Calculated properties

Within DFT-r2SCAN, Pt5P2 [No. 15] is found to have a density of electronic states at εF of 0.40 per eV per atom.
Within DFT-r2SCAN, Ca12Zn5In [No. 71] is found to have a bulk modulus of 26 GPa.
HfNbSi2As2 [No. 99] was studied in DFT-r2SCAN, where its NN Si–Si separation equals 2.50 Å, its nearest-neighbour Nb–Si distance equals 2.69 Å, its nearest-neighbour Nb–As distance equals 2.71 Å and its nearest-neighbour Hf–As distance equals 2.72 Å.
C32H16I2N8Sn [No. 2] was studied in r2SCAN with spin–orbit coupling, where its r2SCAN band gap with spin-orbit coupling equals 1.17 eV.
Within DFT-r2SCAN, LaZrIr [No. 129] is found to have an atomic volume of 24.9 A^3/atom.
Zr6Pt7Ga16 [No. 225] was studied in DFT-r2SCAN, where its unscreened free-electron (Drude) plasma energy equals 2.80 eV, its lowest-energy plasmon equals 16.60 eV, its solar absorptance αs (opaque) equals 47 %, its visible light transmittance of a 10 nm film equals 21 % and its average interband ε₂ between 800 and 2500 nm equals 30.
Within DFT-r2SCAN, Nb5GaAs2 [I4/mcm] is found to have a spectral reflectance R(λ) at 450 nm of 53 %, a spectral reflectance R(λ) at 550 nm of 56 %, a spectral reflectance R(λ) at 633 nm of 57 % and a spectral reflectance R(λ) at 650 nm of 58 %.
CeHf2MoO8 [No. 65] was studied in r2SCAN+U, where its cerium 5d occupation number per atom equals 1.4, its centroid of the occupied Ce 5d PDOS (E_VBM = 0) equals -4.30 eV, its cerium 4f occupation number per atom equals 0.9, its centroid of the occupied Ce 4f PDOS (E_VBM = 0) equals -2.40 eV, its hafnium 5d occupation number per atom equals 1.6 and its centroid of the occupied Hf 5d PDOS (E_VBM = 0) equals -4.38 eV.
Within DFT-r2SCAN, IrAsSe [No. 29] is found to have a nearest-neighbour As–Se distance of 2.45 Å and a nearest-neighbour Ir–As distance of 2.45 Å.
Sr6Ge2NS [No. 14] was studied in r2SCAN+rVV10, where its sulfur 3p occupation number per atom equals 5.4 and its occupied S 3p band center relative to the Fermi level equals -3.22 eV.
The 121Sb nuclear gamma resonance (NGR) spectrum of K2BiSbS4 [No. 10] was studied in r2SCAN+rVV10, where its Sb isomer shift relative to InSb equals -9.19 mm/s, its Sb quadrupole interaction eQV_zz equals -0.48 mm/s, its Sb-site Vzz equals 1.10 ×10²¹ V/m² and its EFG asymmetry parameter η at the Sb site equals 0.23.
Ni3Rh2Ir2 [No. 12] was studied in DFT-r2SCAN, where its volume dependence of the magnetic moment, ∂ln m/∂ln V equals 5.16 and its modulus of hydrostatic compression equals 263 GPa.
Ba7Sr5Mo4N16 [P21] was studied in DFT-r2SCAN, where its nearest-neighbour Mo–N distance equals 1.86 Å, its nearest-neighbour Sr–N distance equals 2.54 Å and its nearest-neighbour Ba–N distance equals 2.68 Å.
Sr2Pd2Zn [No. 71] was studied in DFT-r2SCAN, where its atomic volume equals 24.0 A^3/atom.
Within DFT-r2SCAN, Ti5MoZn2 [I4/mmm] is found to have a Mo-site Vzz of 7.74 ×10²¹ V/m², an EFG asymmetry parameter η at the Mo site of 0.00, a magnitude of e²qQ/h at the Mo site of 4.12 MHz, a highest pure quadrupole resonance frequency of molybdenum of 1.24 MHz, a Zn-site Vzz of -3.64 ×10²¹ V/m² and an EFG asymmetry parameter η at the Zn site of 0.00.
Within r2SCAN+rVV10, CaLaBr4 [No. 15] is found to have a magnitude of e²qQ/h at the La site of 39.4 MHz and a highest pure quadrupole resonance frequency of lanthanum of 8.05 MHz.
Within DFT-r2SCAN, L12 NbZn3 [No. 221] is found to have a CIELAB lightness of 67, an a* of 3, a color parameter b* of -5 and a CIELAB chroma of 6.
Within r2SCAN+U, BaV2SbO8 [No. 147] is found to have an elastic stiffness constant C15 of -1.4 GPa.
potassium selenate [No. 70] was studied in DFT-HSE06, where its calculated Eg (direct) equals 5.91 eV and its calculated electronic band gap Eg with SOC included equals 5.85 eV.
BaTlInAs2 [No. 12] was studied in r2SCAN+rVV10 shifted to the HSE06 gap, where its refractive index n along [010] at λ = 589 nm equals 3.90, its RI at 589 nm (11° from the c axis) equals 4.21 and its principal refractive index at 589 nm (43° from a) equals 4.32.
Within r2SCAN+U+rVV10, K5VI8 [No. 65] is found to have a nearest-neighbour V–I distance of 2.79 Å and a nearest-neighbour K–I distance of 3.43 Å.
Within DFT-r2SCAN, ErCd [No. 221] is found to have an ε2^inter(0.5 eV) of 4.3, an ε2^inter(0.75 eV) of 3.9, an ε2^inter(1 eV) of 15, an ε2^inter(1.25 eV) of 23, an ε2^inter(1.5 eV) of 22 and an ε2^inter(2 eV) of 16.
Within r2SCAN+U, BaCoNpO5 [C2/c] is found to have a magnitude of the spin contribution to the cobalt magnetic moment in the presence of SOC of 2.47 μ_B, a magnitude of the spin contribution to the neptunium magnetic moment in the presence of SOC of 1.02 μ_B and a net spin magnetic moment including spin–orbit interaction of 3.94 μB per formula unit.
zirconium [No. 194] was studied in DFT-r2SCAN, where its average Bader volume per Zr atom equals 23.4 Å^3.